Cu2MgGeSe4 in I-42m by r²SCAN -> calculated min. direct gap 0.46 eV
HgTl6(14-50) in No. 148 by r²SCAN -> work function φ 3.59 eV
Pt2Te in Fm-3m by r2SCAN+rVV10 -> density 14.34 g/cm³, energy above the convex hull of competing phases 410 meV atom⁻¹, crystal binding energy relative to isolated atoms 4.75 eV/atom, D(E_F) 0.64 per eV per atom
Bi3InTa4O16(001) in No. 1 by r²SCAN -> surface energy 0.71 J m-2
Sr2Cu2ZnO2S2 in I4/mmm, (107) surface by r2SCAN+rVV10 -> surface energy 1.00 J m-2
Li2Pt3Ge in No. 212 by r²SCAN -> calculated band gap 0.00 eV
Cu6CrO8 in Fm-3m by r2SCAN+U -> largest local moment 2.11 μB, saturation magnetic polarisation J_s 0.00 T, E(lowest non-FM order) − E(FM) -34 meV per magnetic atom
Sm2MnRhO6 in P-1 by r²SCAN (remark: 4f moments left out) -> net magnetization 0.00 μ_B/atom
RbLuCdTe3 in Cmcm by r2SCAN+rVV10 -> volume 34.3 Å3/atom
BiRu2O6(10-12) in No. 162 by r²SCAN -> surface energy 0.90 J m-2
Mn5Al in No. 65 by r²SCAN -> density 6.05 g/cm³, energy above the convex hull of competing phases 24 meV atom⁻¹, crystal binding energy relative to isolated atoms 3.39 eV/atom, D(E_F) 0.63 per eV per atom
LuTaN2 in No. 194 by r²SCAN -> bulk modulus 276 GPa
Y10In3Bi3(10-10) in No. 189 by r2SCAN+rVV10 -> surface energy 1.16 J m-2
HgBe2Te3 in No. 9 by strained cells' levels (r2SCAN, without spin-orbit coupling) -> deformation potential constant for holes 2.0 eV
Na2HgSiSe4 in No. 82 by r2SCANh -> static k value 11.4
Sn3Te4 in No. 166 by r2SCAN+rVV10 -> Λ_50 at 300 K (phonon BTE, r2SCAN) 18.4 nm, 4-phonon to total scattering rate ratio for heat-carrying modes (phonon BTE, r2SCAN, 300 K) 8.0 %